Computed values

With r²SCAN+rVV10+SOC, we obtain for Nb at the Zr position (Nb$_{Zr}$) (site 3 of 3) in SSe$_3$Te$_2$Zr$_3$ [P3m1, #156] (1 in 12) (remark: doubtful: it includes the strain energy of another functional's geometry) an energy of substitution of 2.57 eV.
With HSE06, we obtain for Bi at the Ge position (Bi$_{Ge}$) in zinc germanate [R$\bar{3}$, #148] (1 in 6) a calculated HOMO-LUMO gap of 1.303 eV, a net magnetic moment of the simulation cell (spin only) of 1 μB and a maximum local spin moment of 0.311 μB.
Calculations on the (001) surface of KAsF6 [C2/m] (16.8 Å film) with HSE12 yield an ionization energy of 11.83 eV.
With HSE06, we obtain for Cd at the Zr position (Cd$_{Zr}$) in monoclinic zirconia [P2$_1$/c, #14] (1 in 8) (remark: doubtful: it includes the strain energy of another functional's geometry) an energy of substitution of 12.17 eV.
Calculations on AgAu$_2$Zn$_4$(10$\bar{1}$1) surface [R$\bar{3}$m, #166] (7.4 Å film) with r2SCAN yield an average nearest-neighbour interatomic distance of 2.580 Å, a slab thickness d between the centres of the outermost atoms of 6.711 Å and a shortest interatomic distance d$_{min}$ of 2.568 Å.
Calculations on Au at the Pt position (Au$_{Pt}$) in MnPt$_2$Sn$_4$ [R$\bar{3}$m, #166] (1 in 8) with PBEsol yield a density of states N(E) averaged over approximately E$_F$ ± 0.4 eV of 0.440 states/eV per atom, a spin polarisation in the vicinity of the Fermi level of -17.56 %, a net magnetic moment of the simulation cell (spin only) of 13.28 μB and a maximum local spin moment of 3.390 μB.
With PBEsol, we obtain for AgCuO$_4$Ru [Imma, #74] (remark: doubtful: it relaxed to a cell whose proportions differ from the given one's by over 8%) a density of states N(E) averaged over approximately E$_F$ ± 0.4 eV of 0.607 states/eV per atom, a spin polarisation in the vicinity of the Fermi level of -1.46 % and a maximum local spin moment of 0.554 μB.
With HSE06, we obtain for CuLuO$_3$ [Pnma, #62] a calculated bandgap energy of 1.78 eV.
Calculations on As substituting for N (next to 4 Al) in Ga2Al3N4P [I-4m2] (1 in 20) with HSE06 yield an energy of substitution of 3.81 eV.
Calculations on a (010) film of Au2Zn2Al (about 14 Å thick (on the ordered crystal's own axes)) with SG4 yield a density of states N(E) averaged over approximately E$_F$ ± 0.2 eV of 0.366 states/eV per atom.
Calculations on a neutral Ta vacancy defect (Vac$_{Ta}$) (site 3 of 3) in MoTa$_3$ [P$\bar{1}$, #2] (32-atom cell) with r2SCAN yield a maximum displacement of a host atom from its unrelaxed position of 0.173 Å.
Calculations on Bi substituting for Sr in tetragonal SrTiO3 [I4/mcm] (1 in 8) with HSE06 (remark: doubtful) yield a net magnetic moment of the simulation cell (spin only) of 0.500 μB and a maximum local spin moment of 0.068 μB.
Calculations on GaAl4N5 [I-4] with PBEsol yield a θ$_D$ from the mean sound velocity of 825.1 K.
With PBEsol, we obtain for Sb substituting for Sn (site 1 of 4) in Au3CuSn4 [P-3m1] (1 in 24) an energy of substitution of 0.25 eV.
Calculations on NaSc7C6 [No. 1] (dopants close together) with HSE06 (remark: doubtful: it includes the strain energy of another functional's geometry) yield a pair association energy (negative favors association) of -0.047 eV.
Calculations on Ta at the Pt position (Ta$_{Pt}$) in damiaoite (In$_2$Pt) (1 in 8) with r2SCAN yield a cell parameter a of 6.446 Å, a doped-site bond distance d$_{avg}$, averaged over the 8 nearest neighbours of 2.853 Å and a ΔV$_{atom}$/V$_{atom}$ of 1.994 %.
Calculations on a neutral Cu-on-Zn antisite in Cu7Zn [Fm-3m] (32-atom cell) with r²SCAN+D3(BJ) yield a density of states N(E) averaged over approximately E$_F$ ± 0.4 eV of 0.278 states/eV per atom.
Calculations on the (010) surface of Mg3SeTe2 [Cc] (13.3 Å film) with mTASK yield an ionization energy of 6.13 eV.
With WC, we obtain for neutral Cd on the Sn site (Cd$_{Sn}$) (site 2 of 2) in CdPbSe$_4$Sn$_2$ [P2/m, #10] (32-atom cell, from the pure elements) (remark: doubtful: it includes the strain energy of another functional's geometry) a formation enthalpy of 0.02 eV.
With PBEsol, we obtain for FeScSi(100) surface [I4/mmm, #139] (9.6 Å film) an average nearest-neighbour interatomic distance of 2.415 Å, a slab thickness d between the centres of the outermost atoms of 7.685 Å and a shortest interatomic distance d$_{min}$ of 2.283 Å.
Calculations on BaAu3Ga2 [P6/mmm] with r2SCAN yield a density of states N(E) averaged over approximately E$_F$ ± 0.4 eV of 0.422 states/eV per atom.
Calculations on a neutral He interstitial in La2Ir4InAs3 [P-4m2] (30-atom cell) with PBEsol yield a density of states N(E) averaged over approximately E$_F$ ± 0.4 eV of 0.479 states/eV per atom.
Calculations on F substituting for O in Ba2RuFeO6 [Fm-3m] (1 in 24) with r2SCAN (remark: not the ground state; doubtful) yield an energy of substitution of -2.03 eV.
Calculations on Al$_3$PdZr$_2$ [P6$_3$/mmc, #194] with r2SCAN yield a density of states N(E) averaged over approximately E$_F$ ± 0.4 eV of 0.807 states/eV per atom.